{"compound": "AgAsO4", "space_group": "#15", "method": "r2SCAN", "mean atoms-in-molecules (AIM) charge on Ag [e]": 1.32, "mean atoms-in-molecules (AIM) charge on As [e]": 2.80, "mean atoms-in-molecules (AIM) charge on O [e]": -1.03}
{"compound": "Na2MoF6", "space_group": "#136", "method": "r2SCAN+U", "Curie point [K]": 0.80, "magnetic transition temperature (MFA) [K]": 1.2, "Weiss temperature [K]": 1.2, "total magnon bandwidth W_mag [meV]": 0.63, "spin-wave stiffness [meV Å²]": 1.1, "A_exch [pJ/m]": 0.01}
{"compound": "BaSr5Mg6", "space_group": "#65", "method": "r2SCAN", "average atomic basin volume of barium from Bader analysis [Å3]": 35.5, "average atomic basin volume of strontium from Bader analysis [Å3]": 26.0, "average atomic basin volume of magnesium from Bader analysis [Å3]": 47.9}
{"compound": "Ti4Nb3Rh", "space_group": "#47", "method": "r2SCAN", "density of states at the Fermi level [per eV per atom]": 1.32}
{"compound": "monoclinic Rb2KInF6", "method": "r2SCAN", "bulk modulus B_0 [GPa]": 37}
{"compound": "BiPdTe", "space_group": "Pmn21", "method": "r2SCAN+rVV10", "free-carrier plasma frequency [eV]": 4.36, "root mean square (RMS) electron velocity on the Fermi surface [×10⁵ m/s]": 6.06, "resistivity–mean free path product (ρλ) [×10⁻¹⁶ Ω m²]": 16.9, "minimum unscreened plasma frequency [eV]": 4.13, "Drude plasma energy (maximum over directions) [eV]": 4.77, "resistivity–mean free path product along the best axis [×10⁻¹⁶ Ω m²]": 14.3}
{"compound": "Nb2V3Mo2", "space_group": "#166", "method": "r2SCAN", "remark": "metallic, and in good metals electrons carry most of the heat", "B/G": 3.26, "longitudinal sound velocity [km s⁻¹]": 5.66, "shear-wave speed c_s [km s⁻¹]": 2.64, "average elastic wave velocity v_m [km s⁻¹]": 2.97, "Debye temperature (Θ_D) [K]": 356, "κ_L,min [W/(m K)]": 0.98}
{"compound": "Ni2NbBO6", "space_group": "#62", "method": "r2SCAN+U", "elastic constant C11 [GPa]": 328, "elastic constant C12 [GPa]": 126, "elastic constant C13 [GPa]": 149, "elastic constant C22 [GPa]": 288, "elastic constant C23 [GPa]": 127, "elastic constant C33 [GPa]": 330}
{"compound": "Mg3In2Ga4", "space_group": "#15", "method": "r2SCAN", "In 5s partial density of states at the Fermi level per eV per In atom": 0.11, "In 5p partial density of states at the Fermi level per eV per In atom": 0.35, "Ga 4s partial density of states at the Fermi level per eV per Ga atom": 0.10, "Ga 4p partial density of states at the Fermi level per eV per Ga atom": 0.35}
{"compound": "Pd6SnTeS", "space_group": "I4mm", "method": "r2SCAN", "number of electrons in occupied 5s states per Te atom": 1.8, "tellurium 5s band centre (filled states only, Fermi level at zero) [eV]": -12.20, "number of electrons in occupied 5p states per Te atom": 4.0, "tellurium 5p band centre (filled states only, Fermi level at zero) [eV]": -4.29, "number of electrons in occupied 3p states per S atom": 4.5, "sulfur 3p band centre (filled states only, Fermi level at zero) [eV]": -4.76}
{"compound": "Co4B3", "space_group": "Pnma", "method": "r2SCAN", "μ_0M_s [T]": 0.65, "spin polarization at E_F [%]": -69}
{"compound": "PdSe2Cl6", "space_group": "C2/c", "method": "r2SCAN+rVV10 shifted to the HSE06 gap", "refractive index extrapolated to infinite wavelength": 2.19, "ε_inf": 4.79, "RI at 589 nm": 2.35, "Δn (long-wavelength limit)": 0.181, "birefringence Δn at 589 nm": 0.282, "ν_d": 7.4}